## MgAs$_2$ (Pna2$_1$, No. 33)
r2SCAN meta-GGA results
density: 3.583 g/cm³
mean distance to the nearest neighbour: 2.472 Å
lattice constant a: 10.26 Å
lattice constant b: 5.616 Å
lattice constant c: 5.605 Å
mean distance from As to its 4 nearest neighbours: 2.535 Å

## Ga$_3$Co$_2$Ti$_3$ (P$\bar{6}$2m, No. 189)
MACE-MPA-0 (machine-learned potential) results
remark: without LO-TO splitting
top optical phonon: 235 cm⁻¹

## Ir$_3$Ru (Pmmm, No. 47)
PET-MAD-S 1.6 (machine-learned potential) results
energy of formation: -0.02 eV per atom

## In4AlAs4Sb (R3m), +2.25% shear strain between [1-100] and [11-20]
evGW0@r²SCAN results
remark: doubtful: the result may have an error that comes from the set-up or the analysis
calculated smallest direct gap: 0.569 eV

## Cu2Ga2SeTe3 (C2), -2.4% biaxial strain in the (001) plane
r2SCAN meta-GGA results
energy relative to the unstrained cell: 9.226 meV/atom
mean in-plane stress, positive in tension: -2.431 GPa

## PtTi$_2$S$_4$Se$_2$ (P3m1, No. 156)
rVV10 results
energy of formation: -1.02 eV per atom

## Nb2VMo (F-43m)
DFT-LDA results
volume: 15.4 Å³ per atom

## PSCl (P3m1, No. 156)
rev-vdW-DF2 results
hole mass (harmonic mean over directions): 0.795 m_e
shear modulus (Hill average): 13.86 GPa
Young's modulus (Hill average): 36.64 GPa
elastic constant C11: 87.17 GPa
elastic constant C12: 53.39 GPa

## SnCu$_3$ (P6$_3$/mmc, No. 194), -2% isotropic strain within the (0001) plane
DFT (PBEsol) results
lowest optical phonon at the zone centre (negative if imaginary): 92.68 cm⁻¹

## AlRuW$_2$ (Cmmm, No. 65)
HISS results
volume: 14.7 Å³ per atom

## CsLaIn2I6 (R3)
DFT (PBEsol) results
energy of formation: -1.24 eV per atom

## SrPt2Zn3 (P6/mmm)
DFT (PBEsol) results
remark: without LO-TO splitting
top optical phonon: 226 cm⁻¹